Within r²SCAN ΔSCF on r²SCAN+rVV10 geometries, a Ga atom (bonded to 3 C, and to N of the surface) of intact adsorbed GaMe3 on β-Si3N4(0001) with 6.0 NH2 and 6.0 NH per nm² (coverage 0.67 per nm²) (remark: its lab check passed, but had no case like this; its calibration, in a metal, may not carry over) is found to have a core-level Ga 2p3/2 binding energy (from the vacuum level of the adsorbate-free surface, calibrated to one measured line) of 1120.03 eV.
Within ωB97M-V with measured sublimation enthalpies and rev-vdW-DF2's formation energy of the solid, the reaction 6 Al(CH3CH(CH2)CH3)3(g) + Ru(C6H6)(chd)(g) → RuAl6(s) + chd(g) + C6H6(g) + 17/2 CH3CH(CH3)CH3(g) + 19/2 CH3C(CH2)CH3(g) + 1/2 H2(g) (chd: 1,3-cyclohexadiene) (remark: this method missed its lab check) is found to have a reaction enthalpy at 298 K of -1.66 eV.
barium-doped ZrO2 in the polar Pca2_1 phase, Ba on 3.12% of cation sites with compensating V_O on 1.56% of O sites (clamped to the polar phase's (001) plane at +2% biaxial strain, in its own lowest orientation, one quasi-random Zr31BaO63 cell) was studied in r²SCAN+rVV10, where its mean Bader charge of Ba equals 1.54 e, its mean Bader charge of Zr equals 2.68 e and its mean Bader charge of O equals -1.34 e.
the protonolysis reaction SiH3CH3(g) + HCl(g) → SiH3Cl(g) + CH4(g) was studied in PBE0-D3(BJ)//ωB97X-D3(BJ) (remark: the same calculation in ωB97M-V missed its lab check on activation energies), where its activation enthalpy at 298 K (from separated reactants, singlet path) equals 150.6 kJ/mol.
Substitutional cobalt on the zirconium site in HfZrO4 (space group Cmmm) was studied in HSE06 (remark: less sure for a partly filled d or f shell; the host's gap may be too narrow; this method missed its lab check), where its transition level above valence band (0/-1) equals 0.60 eV, its transition level below conduction band (0/-1) equals 4.71 eV, its transition level above valence band (-1/-2) equals 1.89 eV and its transition level below conduction band (-1/-2) equals 3.43 eV.
An interstitial molybdenum atom in monoclinic HfO2 (space group P2_1/c) (net spin 0 μB at charge +6 and 1 μB at charge +5) was studied in HISS (remark: an unsure charge correction; such values missed their lab check), where its vertical emission energy if radiative (electron capture at charge +6) equals 5.07 eV.
Within r2SCAN, substitutional phosphorus on the oxygen site in MgO (space group Fm-3m) (net spin 1 μB at charge 0 and 0 μB at charge -1) (remark: the carrier changes its orbital on the way; such barriers missed their lab check, and real ones can be far lower) is found to have a classical capture barrier from the configuration-coordinate curves (electron capture at charge 0) of 1.06 eV, a Marcus capture barrier (electron capture at charge 0) of 1.13 eV and a Marcus capture barrier (hole capture at charge -1) of 0.51 eV.
the 180° domain wall on the (21-30) plane in wurtzite Al0.870B0.130N (an IDB* with a kink every 2½ cells, whose step moves those kinks, one random arrangement of 216 sites) was studied in r²SCAN on r²SCAN+rVV10 geometries (remark: not checked against measurements), where its wall energy equals 253 mJ/m².
Within a collision-limit estimate on ωB97M-V//PBE0-D3(BJ), the gas-phase reaction P(NHMe)3 → P(NHMe)2 + NHMe (remark: not checked against measurements) is found to have a log10 of an upper bound on the high-pressure rate constant in s⁻¹ (200 °C) of -15.9, a log10 of an upper bound on the high-pressure rate constant in s⁻¹ (300 °C) of -9.7 and a log10 of an upper bound on the high-pressure rate constant in s⁻¹ (400 °C) of -5.3.
The reaction Si-C + NH3 → Si-NH2 + H-C of one molecule with one Si-C bond in organosilicate glass (SiCOH) with 25% of its bridges as Si-CH2-Si (Si32C16O48H32 model) (at one 1.87 Å bond picked as typical, with the attacked Si bonded to 2 O and 2 C, and the leaving C to 2 H and 2 Si at angles of 109°, 110° and 111° to the bond) was studied in r²SCAN on r²SCAN+rVV10 geometries (remark: not checked against measurements; the glass is a bond-switching model), where its energy of the molecule beside the bond before it reacts (relative to the free gas and the empty glass) equals -0.26 eV.
Within binary-encounter-Bethe (BEB) theory on Hartree-Fock orbitals with an ωB97M-V threshold, gaseous Mo(NtBu)Br2 (name: dibromo(tert-butylimido)molybdenum) (remark: not checked against measurements; Hartree-Fock's electronic state may differ from DFT's) is found to have a total electron-impact ionization cross section at 10 eV of 0.193 Å², a total electron-impact ionization cross section at 12 eV of 1.02 Å², a total electron-impact ionization cross section at 15 eV of 3.70 Å², a total electron-impact ionization cross section at 20 eV of 9.14 Å², a total electron-impact ionization cross section at 30 eV of 16.6 Å² and a total electron-impact ionization cross section at 50 eV of 22.5 Å².
Within r2SCAN, an O vacancy near the interface of amorphous HfO2 on amorphous InGaZn4O7 (6.6 Å into the amorphous InGaZn4O7 from interface 2, total charge 0, reaction: the O vacancy + H2 → 2 H on its cations) (remark: one path at one site in one model; not checked against measurements) is found to have an energy of the initial state relative to the neutral site alone and H2 in the gas of 0.84 eV, an energy of the transition state relative to the neutral site alone and H2 in the gas of 1.64 eV and an energy of the final state relative to the neutral site alone and H2 in the gas of 0.34 eV.
Within DD-r²SCAN, Hg on Al's site in wurtzite AlN (space group P63mc) (net spin 2 μB at charge +1 and 1 μB at charge 0) (remark: from an extrapolated curve; such barriers missed their lab check, and real ones can be far lower) is found to have a classical capture barrier from the configuration-coordinate curves (hole capture at charge 0) of 0.16 eV.
Within RPBE on rescaled r²SCAN geometries, a freestanding 0.7 nm thick membrane with (10-10) surface orientation, made of Ru (space group P6_3/mmc) (6 atomic layers, both faces Ru-terminated and cut 0.78 Å above the next layer, with 8.7 N atoms/nm² adsorbed in an ordered layer on the top face) (remark: not checked against measurements) is found to have an adsorption energy per N atom (against ½ N2, negative if bound, without zero-point energy) of -0.08 eV.
Within DD-r²SCAN, a substitutional copper atom in diamond-cubic Ge (net spin 1 μB at charge 0 and 2 μB at charge -1) (remark: the spin is unsure; depends on the cell's size; such values missed their lab check) is found to have an emission width at 0 K (electron capture at charge 0) of 0.04 eV and an emission width at 0 K (hole capture at charge -1) of 0.03 eV.
Within LAK on r²SCAN geometries, an O atom (bonded to 2 In and 1 Ga; 2.96 Å from the defect) at an O vacancy holding one H (charge -1; as H on metal; the missing O was bonded to 2 In, 1 Ga and 1 Zn; nearest metals In at 1.6 Å, In at 2.0 Å, Zn at 2.2 Å, Ga at 3.3 Å and Ga at 3.4 Å) in non-crystalline InGaZnO4 (remark: such values missed their lab check; a learned potential made the glass; metals trap two of the electrons, and in HSE06 such forms are almost never as stable as charge +1) is found to have a quadrupole coupling C_Q of ¹⁷O of 5.66 MHz.
the gas-phase dissociation (SiMe2OMe)2O⁺ (rearranged) → CH3OSi(CH3)OSi(CH3)2OCH3 + CH3⁺ (parent molecule: 1,3-dimethoxytetramethyldisiloxane) was studied in ωB97M-V//ωB97X-D3(BJ) (remark: not checked against measurements), where its dissociation energy at 0 K equals 5.36 eV.
Within r²SCAN on r²SCAN+rVV10 geometries, hexagonal 2H-MoS2 (P63/mmc) with S sites 1% occupied by As (3.7×10²⁰ dopants/cm³) (bulk layered crystal, periodic array of neutral dopants, at the undoped r2SCAN+rVV10 lattice, no spin-orbit coupling) (remark: not checked against measurements) is found to have a Fermi level below the valence band edge (undoped host with as many holes in jellium) of 0.240 eV.
An interstitial oxygen atom in hexagonal GaN (neutral, 1e20 defects/cm³, averaged over directions) was studied in PBEsol (partly with r²SCAN force constants) + T-matrix and Boltzmann transport (remark: the same calculation in r2SCAN missed its lab check; rough, as an atom is too loosely held to be harmonic), where its lattice thermal conductivity at 300 K (with only the defect's force-constant change, as if it had no mass) equals 100 W/(m K).
the gas-phase dissociation SiMe(NC4H8)⁻ → SiMe + NC4H8⁻ (ligand: pyrrolidino) was studied in ωB97M-V//ωB97X-D3(BJ) (remark: not checked against measurements; more diffuse functions might bind the anion more; the ion is at best metastable), where its dissociation energy at 0 K equals 3.31 eV.
Within LC-ωPBE-D3(BJ)/SMD//B3LYP-D4, the aqueous Si(OH)3-OSiH3 + H2SO4 reaction (Si–O cleavage, SiO2 cluster model) (3 further explicit waters, etchant at 1 mol/L, its parts already together, associative path) (remark: this method missed its lab check; in ωB97M-V/SMD it lies below a neighboring minimum, so is no barrier from that side) is found to have a Gibbs energy of the first transition state relative to the separated reactants (Si-O forms and 2 H transfers, 25 °C) of 59.8 kJ/mol.
the gas-phase dissociative ionization e⁻ + GeH2(NCMe) → GeH2⁺ (as loosely held pieces) + MeCN + 2 e⁻ (NCMe: acetonitrile) was studied in ωB97M-V//ωB97X-D3(BJ) (remark: not checked against measurements), where its thermochemical threshold energy at 0 K equals 9.37 eV.
Within HSE06 on r²SCAN geometries, an O atom (bonded to 3 Ga; 3.21 Å from the defect) at interstitial H (charge -1; as a hydroxyl; nearest metals Ga at 2.6 Å, Ga at 2.6 Å, Ga at 2.8 Å, Ga at 2.8 Å and Ga at 2.9 Å) in non-crystalline Ga2O3 (remark: such values missed their lab check; a learned potential made the glass; metals trap two of the electrons, and in HSE06 such forms are almost never as stable as charge +1) is found to have a quadrupole coupling C_Q of ¹⁷O of 6.89 MHz.
the reactant complex of the gas-phase ligand exchange Ni(CH2CHCH2)Cp + Al(CH3)3 → Ni(CH3)Cp + Al(CH2CHCH2)(CH3)2 (singlet) was studied in r²SCAN-D4//ωB97X-D3(BJ) (remark: not checked against measurements), where its enthalpy at 298 K relative to the separated reactants equals -26.7 kJ/mol.